Computed values

According to DD-r2SCAN, the Y_Al–V_Al complex in 2H-aluminum nitride (total magnetization (μB): 2 for q = -1, 1 for q = -2, metastable minimum for q = -2) (remark: such barriers missed their lab check, and real ones can be far lower) has a Marcus capture barrier (electron capture at charge -1) of 2.38 eV and a Marcus capture barrier (hole capture at charge -2) of 1.37 eV.

At the r2SCAN+rVV10//rev-vdW-DF2 level, Al(C2H5)Cp adsorbed on Al/Sc-terminated Al3Sc(111) (remark: the same calculation in rev-vdW-DF2 missed its lab check; some starts fell apart, so it may be short-lived) shows a formation energy (against Al(s), CH4(g) and H2(g)) of 6.92 eV.

At the r2SCAN meta-GGA level, a Ga atom (bonded to 4 O at 1.80 to 1.86 Å) in amorphous InGaZnO4 of low density (5.53 g/cm³) (defect-free, quenched sample 1) (remark: such values missed their lab check; a learned potential made the glass) shows a quadrupole coupling C_Q of ⁷¹Ga of -16.9 MHz and a field-gradient asymmetry η of 0.82.

At the PBE0-D3(BJ) level, the gas-phase reaction Ti(NH2)3(NMe2) → Ti(NH2)2(NMe2) + NH2 shows a Ti-N distance to the leaving ligand in the reactant of 1.906 Å, a total Wiberg-Mayer bond order to the leaving ligand of 0.99, a relaxed force constant of the bond that breaks of 305 N/m, a Bader charge on the leaving ligand in the reactant of -0.57 e and an electronic dissociation energy to unrelaxed fragments of 403 kJ/mol.

At the dielectric-dependent range-separated hybrid r2SCAN level, P-for-Se substitution in a freestanding monolayer of InSe shows a highest stable charge of 1 e and a lowest stable charge of -1 e.

At the r2SCAN+rVV10 level, the reaction HfH* + F* + H2(g) → HfH2* + HF(g) at a top Hf atom (originally bonded to 6 F) on (100) facet of HfF₄ (1.52 nm² surface cell) (remark: not checked against measurements) shows a reaction energy of the ligand's uptake of 2.19 eV.

At the ωB97M-V//ωB97X-D3(BJ) level, gas-phase HNO fragmenting into NO and atomic hydrogen (remark: not checked against measurements) shows a bond dissociation energy at 0 K of 1.98 eV.

At the r2SCAN+rVV10 level, the reaction O-Zr(NMe2)3* + O3 → O-Zr(NMe2)2(NMeCH2-OOOH)* (oxidant's insertion; following O-H* + Zr(NMe2)4 → O-Zr(NMe2)3* + HNMe2; the grafted Zr is bonded to two O of the surface) on hydroxylated monoclinic ZrO2(-111), with 4.5 bridging OH per nm² (1.33 nm² cell) (remark: not checked against measurements; an electron probably moves on adsorption; the surface has already gained unpaired spins) shows an adsorption energy before reaction (negative if bound) of -1.84 eV.

According to ωB97M-V//ωB97X-D3(BJ), the gas-phase reaction TaFCl⁻ → TaF + Cl⁻ (remark: not checked against measurements; a ground state's spin is unsure) has a dissociation energy at 0 K of 2.84 eV.

According to r2SCAN meta-GGA, the P_Cu defect in cuprite cuprous oxide has a distance from the P atom to its nearest neighbour, O (charge +2) of 1.58 Å, a displacement of the P atom from the lattice site (charge +2) of 0.86 Å, a distance from the P atom to its nearest neighbour, O (charge +1) of 1.61 Å, a displacement of the P atom from the lattice site (charge +1) of 0.87 Å, a distance from the P atom to its nearest neighbour, O (charge -1) of 1.58 Å and a displacement of the P atom from the lattice site (charge -1) of 0.95 Å.

According to r2SCAN meta-GGA, polar orthorhombic (Pca21) ZrO2 with Sc on 3.12% of the cation sites and Nb on 3.12% of the cation sites (stress-free, one quasi-random Zr30ScNbO64 cell, single domain, axis 1 the long one and 3 along the polarization as counted from fluorite) (remark: not checked against measurements) has an elastic constant C44 of 85 GPa, an elastic constant C55 of 82 GPa and an elastic constant C66 of 120 GPa.

At the r2SCAN meta-GGA level, Re on Co's site next to a vacancy of Co in fluorite-type CoSi2 (Fm-3m) (in the lowest form on its migration path) (remark: not checked against measurements) shows a lowest principal value of the elastic dipole (positive if it expands the crystal) of -0.7 eV, a middle principal value of the elastic dipole (positive if it expands the crystal) of 5.0 eV and a highest principal value of the elastic dipole (positive if it expands the crystal) of 9.1 eV.